{"compound": "TbMgCo4", "space_group": "F-43m", "system": "(110) surface", "method": "DFT-r2SCAN", "surface energy per unit area [J/m²]": 1.70}